Calculated properties

| Compound | Case | Functional | Remark | log10 of the lowest-barrier hop rate per second, charge -2, spare oxide ion moving on, at 100 °C | log10 of the lowest-barrier hop rate per second, charge -2, spare oxide ion moving on, at 250 °C | log10 of the lowest-barrier hop rate per second, charge -2, spare oxide ion moving on, at 400 °C |
|---|---|---|---|---|---|---|
| oxygen interstitial in melt-quenched amorphous InGaZnO4 (270 K/ps) | site average | DD-PBE0 + transition-state theory with r2SCAN prefactors | a learned potential made the glass; not checked against measurements; it may sooner change its charge at some sites; a lower hop is often missed | 1.9 | 5.0 | 6.7 |